According to PBEsol on HSE06 geometries, Y on Al's site next to a vacancy of O in α-Al2O3 (space group R-3c) (charge -1, spin 1/2, about C1 symmetry, nucleus: O with 4 Al at 1.84 to 2.05 Å, 2.99 Å from the atom with the most spin) has a ¹⁷O Fermi contact term of -55.0 MHz, a ¹⁷O dipolar hyperfine coupling T (A∥ = a_iso + 2T) of -4.60 MHz, a ¹⁷O quadrupole coupling constant of 2.43 MHz and a net unpaired spin inside the atomic Voronoi polyhedron of 0.040 electrons.

At the HSE06 level, the S_O–C_O complex in monoclinic hafnium oxide (space group No. 14) (charge +1, spin 1/2, on the O site with 3 Hf at a mean 2.08 Å and the O site with 3 Hf at a mean 2.08 Å, about C1 symmetry, nucleus: O with 3 Hf at 2.04 to 2.27 Å, 2.71 Å from the atom with the most spin) shows a ¹⁷O Fermi contact term of -7.13 MHz, a ¹⁷O dipolar hyperfine coupling T (A∥ = a_iso + 2T) of -5.25 MHz, a ¹⁷O quadrupole coupling constant of 1.04 MHz, an EFG asymmetry parameter η of 0.34, a net unpaired spin inside the atomic Voronoi polyhedron of 0.035 electrons and a PAW-sphere s spin population of the atom of 0.001 electrons.

At the r²SCAN on HSE06 geometries level, Ta on Zr's site next to interstitial H in monoclinic ZrO2 (space group P21/c) (charge +1, spin 1/2, about C1 symmetry, nucleus: O with 1 H at 1.92 Å, 1 Ta at 2.06 Å and 2 Zr at 2.10 to 2.17 Å, 2.06 Å from the atom with the most spin) (remark: this charge is never the stable one; in a test radical the isotropic part was over 25% off the all-electron value) shows a ¹⁷O Fermi contact term of 0.23 MHz and a ¹⁷O dipolar hyperfine coupling T (A∥ = a_iso + 2T) of -2.62 MHz.